Formula & Space group & Case & Functional & Remark & Result \\
\hline
orthorhombic NiMo$_2$W$_3$ & Amm2 & (010) surface, slab thickness = 6.4 Å & PBEsol & - & surface energy 3.3 J/m2 \\
orthorhombic ZnRu$_2$La$_5$ & Fmmm & neutral Zn vacancy defect, cell size N$_{atoms}$ = 32 & PBEsol & doubtful: it relaxed to a cell whose proportions differ from the given one's by over 8% & density of states within about 0.4 eV of the Fermi level 0.980 states/eV per atom \\
trigonal ordered In$_{0.25}$Al$_{0.75}$As & P3m1 & (11$\bar{2}$0) surface, slab thickness = 10.2 Å & r2SCAN & - & electron affinity 3.8 eV \\
trigonal GaTi$_3$CN & P$\bar{3}$m1 & Sn on the Ga site, on 1 of 8 sublattice sites & r2SCAN+rVV10 & - & density of states within about 0.4 eV of the Fermi level 0.391 states/eV per atom \\
orthorhombic Ag$_2$K$_2$GeSe$_4$ & Fddd & (001) surface, slab thickness = 10.7 Å & MACE-MPA-0 (machine-learned potential) & - & surface energy 0.2 J/m2 \\
rhombohedral AlZn$_2$Pt$_4$La & R$\bar{3}$m & (10$\bar{1}$0) surface, slab thickness = 3.7 Å & PET-MAD-S 1.6 (machine-learned potential) & - & surface energy 1.4 J/m2 \\
trigonal RuLiRbF$_6$ & P312 & (11$\bar{2}$0) surface, slab thickness = 7.9 Å & r2SCAN+rVV10 & - & electron affinity 6.0 eV \\
cubic ordered CoAl$_{0.5}$Ga$_{1.5}$ & Pn$\bar{3}$m & - & PBEsol & - & density of states within about 0.4 eV of the Fermi level 0.611 states/eV per atom; energy of mixing from CoAl2 and CoGa2 in the Fm-3m structure -6.540 meV/atom \\
1T-vanadium disulfide & - & - & HSE06+D3(BJ) & - & magnetic moment 0.3 μB/atom \\
UCu2As2 & P-3m1 & Ag substituting for Cu, 1 in 12 & PBEsol & - & density of states within about 0.4 eV of the Fermi level 1.035 states/eV per atom; spin polarisation near the Fermi level 91.61 %; net spin moment of the cell 12 μB; largest spin moment on one atom 1.829 μB \\
Hf3TaAl2C2 & P3m1 & Y substituting for Hf (site 2 of 3), 1 in 12 & r2SCAN & - & density of states within about 0.4 eV of the Fermi level 0.333 states/eV per atom \\
rhombohedral AgTi$_3$S$_6$ & R$\bar{3}$ & (11$\bar{2}$0) surface, slab thickness = 11.7 Å & LDA & - & density of states within about 0.2 eV of the Fermi level 0.402 states/eV per atom \\
tetragonal Al$_5$Ni$_2$Ta & I4/mmm & - & PBEsol & - & density of states within about 0.4 eV of the Fermi level 0.317 states/eV per atom \\
Ir3B2 & Fdd2 & neutral Ir vacancy (site 2 of 2), 30-atom cell & r2SCAN & - & density of states within about 0.4 eV of the Fermi level 0.521 states/eV per atom \\
hexagonal Pd$_6$FeHf & P6$_3$/mmc & - & LDA & - & density of states within about 0.4 eV of the Fermi level 0.688 states/eV per atom; spin polarisation near the Fermi level -30.54 %; largest spin moment on one atom 3.214 μB \\
rhombohedral Zn$_7$S$_4$Te$_3$ & R3m & I on the Te site (site 1 of 3), on 1 of 9 sublattice sites & optPBE-vdW & doubtful: it includes the strain energy of another functional's geometry & substitution energy 0.6 eV \\
magnesium metagermanate ilmenite & - & (10$\bar{1}$1) surface, slab thickness = 8.2 Å & r2SCAN & - & electron affinity 3.1 eV \\
orthorhombic Pt$_4$HfScSi$_2$ & Amm2 & - & r2SCAN+SOC & - & density of states within about 0.4 eV of the Fermi level 0.299 states/eV per atom \\
Cd4SSe3 & Amm2 & neutral Cd vacancy (next to 4 Se), 32-atom cell & HSE06 & doubtful: the run may have ended in a false, metastable or unconverged electronic or spin state & theoretical widest gap near the Fermi level 1.118 eV; theoretical gap between filled and empty levels 0.000 eV; largest spin moment on one atom 0.318 μB \\
Ni5Ge & Cmmm & (010) surface, 20.7 Å film & PBEsol & - & mean distance to the nearest neighbour 2.442 Å; distance between the film's outermost nuclei 18.88 Å; shortest distance between two atoms 2.412 Å \\
WNi3Zn2 & P4/mmm & (101) surface, 12.9 Å film & PBEsol & - & work function 4.5 eV \\
tetragonal Ru$_4$Ba$_4$As$_3$P & I4mm & - & PET-OMat-S (machine-learned potential) & - & formation energy -0.7 eV/atom \\
trigonal Al$_2$Co$_3$Hf & P$\bar{3}$m1 & neutral Co vacancy defect (next to 4 Al and 4 Hf), 36-atom cell, μ$_i$ = μ$_i$(pure element) & PET-OMat-S (machine-learned potential) & - & formation energy 0.7 eV \\
monoclinic Zn$_3$Hg$_3$SeTe$_5$ & Pm & Au on the Hg site (site 3 of 3), on 1 of 6 sublattice sites & LDA & - & theoretical gap between filled and empty levels 0.000 eV \\